At the PBEsol level, the band of the symmetric Mo-O stretch of O bonded to Mo and Zn (one mode per cell) at the reacting site after the step O-H* + MoO2Cl2 → O-MoO2Cl* + HCl on hydroxylated wurtzite ZnO(0001), with 5.6 bridging OH per nm² (1.1 nm² cell) (remark: not checked against measurements; the slab has an unscreened polarization field; the product may have lower forms; rough, from few k-points) shows an IR intensity per cell summed over both in-plane directions of 5.6 km/mol.

According to harmonic transition-state theory on r2SCAN+rVV10//rev-vdW-DF2, SiHBr2* → SiBr2* + H* on the Mo/Si-terminated (110) surface of tetragonal MoSi2 (remark: the same calculation in rev-vdW-DF2 missed its lab check on barriers) has a log10 of the forward rate coefficient in s⁻¹ at 200 °C of 5.9, a log10 of the forward rate coefficient in s⁻¹ at 300 °C of 7.2, a log10 of the forward rate coefficient in s⁻¹ at 400 °C of 8.2 and a base-10 logarithm of the per-site reverse rate constant in s⁻¹ at 300 °C and unit coverages of 6.7.

According to r2SCAN, a beryllium–nitrogen defect pair (Be_B–N_B) in hexagonal BN (at the measured lattice, charge 0, Cs symmetry, atom: the defect's N, with 3 N as neighbours) has an Einstein frequency along the stiffest axis (all other atoms fixed) of 1106 cm⁻¹, a second-highest vibrational wavenumber from the single-atom partial Hessian (all other atoms frozen) of 1029 cm⁻¹ and a lowest vibrational wavenumber from the single-atom partial Hessian (all other atoms frozen) of 137 cm⁻¹.

At the r2SCAN+rVV10 level, the reaction HBr(g) → Br(surface) + 1/2 H2(g) on Rh(111) + 12.1 Br/nm² (adsorbed on the bare surface) (0.75 nm² surface cell) (remark: this method missed its lab check; a rebuilt layer, which a real surface needn't reach; r2SCAN+rVV10's magnetism here may be an artefact) shows a mean energy of reaction for building up this coverage from zero of -0.90 eV.

According to PBEsol ΔSCF on r2SCAN+rVV10 geometries, an Al atom (in CH3AlClO3; bonded to O and Cl, and to 3 O of the surface) of the adsorbed product of the step O-AlMeCl* + O3 → O-AlCl(OOOMe)* (earlier: AlMe2Cl monomer binds at O-H and loses Me as CH4) on surface-hydroxylated (0001) α-Al2O3 (areal density of bridging OH = 15.3 nm⁻²) (areal coverage of 0.73 per square nanometer) (remark: its lab check passed, but had no case like this; the product may have lower forms) has a XPS chemical shift of Al 2p3/2 from the substrate component of 0.92 eV.

According to r2SCAN, C on O's site near the interface of amorphous SiO2 on amorphous InGaZnO4 (1.2 Å into the amorphous SiO2 from interface 1) (remark: one site in one model; includes a wider rearrangement of the stack; an unsure charge correction; its depth differs with its charge; the same calculation in HSE06 missed its lab check) has an E(+6/+4) − EV, with EV of amorphous InGaZnO4 of 0.32 eV.

At the PBEsol on HSE06 geometries level, a Ga vacancy with added 3 H (charge +3; spin moment 1 μB; 2.4 Å into the amorphous InGa3Zn2O8 from the interface; nearest its centre are In at 1.2 Å, O at 1.4 Å and H at 2.0 Å) in a stack of amorphous InGa3Zn2O8 capped with amorphous HfO2 (remark: atoms' shifts narrowly missed their lab check; one small model of the interface; includes a wider rearrangement of the stack; an unsure alignment; atoms move off their sites) shows a defect-induced initial-state O 1s core-level shift for one atom 3.0 Å from the defect center of 1.89 eV, a defect-induced initial-state Hf 4f core-level shift for one atom 3.1 Å from the defect center of 0.42 eV, a defect-induced initial-state O 1s core-level shift for one atom 3.4 Å from the defect center of 0.57 eV, a defect-induced initial-state In 3d core-level shift for one atom 3.4 Å from the defect center of 0.90 eV, a defect-induced initial-state Zn 2p core-level shift for one atom 3.5 Å from the defect center of 0.08 eV and a defect-induced initial-state In 3d core-level shift for one atom 3.5 Å from the defect center of 0.30 eV.

At the r2SCAN level, the bound O–vacancy pair, with the vacancy on the Ti site, in RuTi (space group Pm-3m, No. 221) (1 Ru and 4 Ti around O, after a single Ru atom has migrated from its regular site to one normally occupied by Ti) (remark: not checked against measurements) shows an Eb of interstitial O to the vacancy (no ZPE, Eb > 0 for attraction) of 1.23 eV and a vacancy trapping energy of interstitial oxygen with zero-point correction (positive when trapping is favorable) of 1.23 eV.

According to r2SCAN, a Zn atom (with a share of the trapped electrons; neighbours O at 1.93, 1.99 and 2.15 Å; nearest metal Zn at 2.36 Å; 2.96 Å from the defect) at interstitial H (charge -1; as a hydroxyl; nearest metals Zn at 2.2 Å, Zn at 2.5 Å, Zn at 2.6 Å, In at 2.8 Å and In at 2.9 Å) in amorphous InZnO_x (In/Zn = 1/2) (remark: such values missed their lab check; a learned potential made the glass; it may ionize in a larger cell; metals trap two of the electrons, and in HSE06 such forms are almost never as stable as charge +1) has a nuclear quadrupole coupling constant C_Q of ⁶⁷Zn of 22.9 MHz and an EFG asymmetry parameter η of 0.39.

At the PBEsol on r2SCAN+rVV10 geometries level, a freestanding (-111)-oriented monoclinic ZrO2 (P21/c) thin film with a thickness of 6 cation layers (clean film with 2 Sc on the Zr sublattice and 1 O vacancy per cell (A = 44 Å²), Sc in the cation layer nearest the vacuum) (remark: not checked against measurements) shows a solution energy of Sc taking up bixbyite Sc2O3 and giving off monoclinic ZrO2 of 0.145 eV per Sc and a vacuum-level offset of the doped film minus that of the undoped film (dopant-side face relative to the opposite face) of -0.69 eV.

According to PBEsol ΔSCF on r2SCAN+rVV10 geometries, an O atom (in CO; bonded to C) of reacted CO (inserted into a surface Si-N bond) on amorphous Si3N4 terminated with 4.3 F and 4.3 NH per nm² (areal coverage of 0.86 per square nanometer) (remark: not checked against measurements; one small patch, and a learned potential made the glass; the surface is metastable, as it has a lower form; other products may be lower) has an O 1s binding energy shift relative to O bonded to C in gas-phase CO of -6.75 eV.

According to BEEF-vdW on rev-vdW-DF2 geometries, an ordered monolayer of C6H6O (R-OH → RO* + H*, R = phenyl, H* on a surface anion) on bare (100)-oriented MgO surface (surface density 4.55 molecules per nm², 2 in each cell) (remark: not checked against measurements; protons moved, so the layer isn't quite the equation's product) has a reaction energy per molecule relative to the uncoated surface and gas-phase molecules (negative = favorable) of -0.76 eV.